Li2Mn3GaO8 (space group R-3m), +2.25% shear strain between [11-20] and [0001] by PET-OMat-S (machine-learned potential) → ΔE vs. the undeformed cell 0.921 meV per atom, σ_shear 1.265 GPa
In2GaN3 (space group P3m1), -1.5% biaxial strain in the (0001) plane by PET-OMat-S (machine-learned potential) → ΔE vs. the undeformed cell 5.420 meV per atom, ⟨σ_∥⟩ (tension positive) -4.086 GPa
LaPb2NbO6 (space group Amm2), +1.5% biaxial strain in the (001) plane by PBE → ΔE vs. the undeformed cell 2.714 meV per atom, ⟨σ_∥⟩ (tension positive) 1.626 GPa
hcp aluminum, +4.5% shear strain between [1-100] and [11-20] by PBEsol (remark: doubtful) → ΔE vs. the undeformed cell 3.461 meV per atom
Ba2PtAuAs2 (space group P-6m2), -0.75% biaxial strain in the (11-20) plane by PET-MAD-S 1.6 (machine-learned potential) → ΔE vs. the undeformed cell 0.907 meV per atom, ⟨σ_∥⟩ (tension positive) -0.756 GPa
Ge2Sb2Se2Te3 (space group Cm), -2.4% biaxial strain in the (001) plane by PBEsol → ΔE vs. the undeformed cell 12.13 meV per atom, ⟨σ_∥⟩ (tension positive) -2.930 GPa
Ga3Al3As5Sb (space group P3m1), -3% biaxial strain in the (10-10) plane by SevenNet-l3i5 (machine-learned potential) → ΔE vs. the undeformed cell 15.28 meV per atom, ⟨σ_∥⟩ (tension positive) -3.323 GPa
InGa3Se4 (space group P3m1), -1.2% uniaxial strain along [11-20] by PBE+D3(BJ) → ΔE vs. the undeformed cell 0.890 meV per atom, uniaxial stress (tension positive) -0.937 GPa
Pb3Ti2SnO9 (space group P4mm), +1.5% biaxial strain in the (001) plane by PBE (remark: doubtful: it includes the strain energy of another functional's geometry) → ΔE vs. the undeformed cell 0.611 meV per atom
CoNiGe2 (space group Pmc21), +1% biaxial strain in the (100) plane by CHGNet 0.3.0 (machine-learned potential) → ΔE vs. the undeformed cell 0.597 meV per atom, ⟨σ_∥⟩ (tension positive) 0.679 GPa
LaHg2 (space group P6/mmm), -2% biaxial strain in the (0001) plane by PET-OMat-S (machine-learned potential) → ΔE vs. the undeformed cell 5.909 meV per atom, ⟨σ_∥⟩ (tension positive) -1.740 GPa
1T-hafnium diselenide (space group P-3m1), -3% biaxial strain in the (0001) plane by PET-OMat-S+D3(BJ) (machine-learned potential) → ΔE vs. the undeformed cell 18.95 meV per atom, ⟨σ_∥⟩ (tension positive) -4.210 GPa
ordered Hf0.25Zr0.75O2 (space group P-4m2), +1.8% shear strain between [110] and [001] by PET-OMat-S (machine-learned potential) → ΔE vs. the undeformed cell 0.172 meV per atom, σ_shear 0.251 GPa
Ba3ZrTi2O9 (space group Cmmm), +1.6% uniaxial strain along [100], other dimensions held by PET-OMAD-S (machine-learned potential) → ΔE vs. the undeformed cell 3.085 meV per atom, uniaxial stress (tension positive) 4.590 GPa
CoPt2NiGe4 (space group Pm), +1.6% uniaxial strain along [100], other dimensions held by PET-OMat-S (machine-learned potential) → ΔE vs. the undeformed cell 2.603 meV per atom, uniaxial stress (tension positive) 3.370 GPa
α-CaAlF5 (space group C2/c), +3% shear strain between [001] and [010] by PBE+D3(BJ) → ΔE vs. the undeformed cell 2.128 meV per atom, σ_shear 1.691 GPa